Computed values

BiF4 in Cmcm
functional: r2SCAN+rVV10
net moment: 0.0 μB per atom

Nb4ReOs3 in Im-3m
functional: PBE0
net moment: 0.0 μB per atom

BiTh2SbN2 in Pccm
functional: r²SCAN
net moment: 0.0 μB per atom

SrCaSn2O6 in R3
functional: HSE06
net moment: 0.0 μB per atom

CaSiF6 in Fm-3m
functional: r²SCAN
net moment: 0.0 μB per atom

Na3YBi2 in P-3m1
functional: r²SCAN
net moment: 0.0 μB per atom

Sn2O3 in R3m
functional: r²SCAN
net moment: 0.0 μB per atom

BaCr2As2 in I4/mmm
functional: r²SCAN
net moment: 0.0 μB per atom

PbLuCuS3 in Cmcm
functional: r2SCAN+rVV10
net moment: 0.0 μB per atom

LiLaBiSb in P4/nmm
functional: r2SCAN+rVV10
net moment: 0.0 μB per atom

Zr2SiSb3 in P21/m
functional: PBEsol
net moment: 0.0 μB per atom

Bi2GeI2 in R-3m
functional: optB86b-vdW
net moment: 0.0 μB per atom

Ca3CTe in Pm-3m
functional: r2SCAN+rVV10
net moment: 0.0 μB per atom

Na2BeZnP2 in Ibam
functional: vdW-DF3-opt2
net moment: 0.0 μB per atom

CuSb in P63/mmc
functional: PBEsol
net moment: 0.0 μB per atom

ScZrBeAl3 in R-3m
functional: r²SCAN
remark: the magnetic order is undecided
net moment: 0.0 μB per atom